Calculated properties

The (010) surface of Ti2CN (C2/m) (6.0 Å film) was studied in r2SCAN meta-GGA (remark: doubtful), where its DOS near E$_{F}$ (about ±0.2 eV) equals 0.464 states/eV per atom.
Within SevenNet-0 (machine-learned potential), InAl$_{2}$BSb$_{4}$ (11-20) (No. 160) (6.3 Å thick film) is found to have a surface formation energy of 0.19 J m-2.
The (110) surface of TiNbC2 (P4/mmm) (8.8 Å film) was studied in SevenNet-l3i5 (machine-learned potential), where its surface formation energy equals 1.74 J m-2.
The point defect P$_{Se}$ in palladium diselenide (PdSe$_{2}$) (No. 205) (sublattice concentration 1/16) was studied in SevenNet-l3i5 (machine-learned potential), where its substitution energy equals -0.19 eV.
Within DFT-LDA, the point defect Au$_{Pd}$ in LaPd$_{2}$As$_{2}$ (No. 139) (sublattice concentration 1/10) is found to have a DOS near E$_{F}$ (about ±0.4 eV) of 0.356 states/eV per atom.
A neutral Mo vacancy in MoSTe (P-3m1) (under -0.8% of biaxial strain in the (0001) plane (on the ordered crystal's own axes), 24-atom cell) was studied in PBE+D3(BJ), where its mean radial shift ⟨Δr⟩ of the defect's first neighbours (negative if inward) equals -0.067 Å and its largest displacement of a host atom equals 0.151 Å.
The neutral point defect H$_{i}$ in HfGeSi$_{4}$N$_{8}$ (No. 82) (28-atom host supercell, chemical potentials taken from the elemental phases) was studied in DFT (PBE) (remark: doubtful: it includes the strain energy of another functional's geometry), where its defect formation energy equals 1.40 eV.
Si$_{3}$GeC$_{2}$O$_{4}$ (No. 5) was studied in DFT-LDA (remark: doubtful: it includes the strain energy of another functional's geometry), where its formation enthalpy equals -1.52 eV atom⁻¹.
Within DFT (PBEsol), TiTaO$_{4}$ (No. 109) is found to have a volume per atom of 11.1 Å3/atom.
As substituting for Si (next to 4 Co, 2 Ni and 2 Si) in CoNiSi2 (Pmc21) (1 in 16) was studied in r2SCAN meta-GGA, where its substitution energy equals 0.54 eV.
Within BLYP, C49 titanium disilicide (0 0 1) (5.4 Å thick film) is found to have a DOS near E$_{F}$ (about ±0.2 eV) of 0.517 states/eV per atom.
Within r2SCAN meta-GGA, the neutral point defect Va$_{C}$ (next to 5 Ta and 1 V) in Ta$_{2}$VC$_{3}$ (No. 139) (30-atom host supercell, chemical potentials taken from the elemental phases) is found to have a defect formation energy of 0.71 eV.
Within LAK, NiSi2 (Fm-3m) (remark: doubtful) is found to have a DOS near E$_{F}$ (about ±0.4 eV) of 0.256 states/eV per atom.
The point defect I$_{S}$ in molybdenite (molybdenum disulfide) (No. 194) (I doping level: 6.25%) was studied in PBE+D3(BJ), where its unit cell dimension a equals 3.164 Å, its c equals 12.35 Å, its average distance from the impurity site to the 3 nearest atoms equals 2.787 Å and its volume change per atom equals 3.365 %.
The (1 0 1) surface of dicobalt boride (Co$_{2}$B) (No. 140) (4.8 Å thick film) was studied in DFT-LDA, where its DOS near E$_{F}$ (about ±0.2 eV) equals 1.274 states/eV per atom, its spin polarization ratio near the Fermi energy equals -69.46 % and its highest spin moment of any atom equals 1.075 Bohr magnetons.
wurtzite gallium phosphide (10-10) (No. 186) (10.0 Å thick film) was studied in PBE+D3, where its E$_{vac}$ − E$_{CBM}$ equals 3.63 eV. In experiments on GaP (cubic, F-43m), the electron affinity is 3.8 eV.